Simulation summary

Crystal	System	Functional	Remark	Result
V_O–Cl complex near the o-Hf0.5Zr0.5O2(100)/a-Al2O3 interface	0.0 Å into the amorphous Al2O3 from interface 1	HISS	one site in one model; the same calculation in HSE06 missed its lab check	position of the +2/+1 level above the valence-band top of orthorhombic Hf0.5Zr0.5O2 1.99 eV; position of the +1/-1 level above the valence-band top of orthorhombic Hf0.5Zr0.5O2 5.97 eV; position of the -1/-2 level above the valence-band top of orthorhombic Hf0.5Zr0.5O2 6.20 eV
V_O–S complex near the o-Hf0.5Zr0.5O2(100)/a-SiO2 interface	0.3 Å into the orthorhombic Hf0.5Zr0.5O2 from interface 1	HISS	one site in one model; the passivant doesn't stay bonded at the defect; includes a wider rearrangement of the stack; its depth differs with its charge; the same calculation in HSE06 missed its lab check	position of the +6/+5 level above the valence-band top of orthorhombic Hf0.5Zr0.5O2 1.44 eV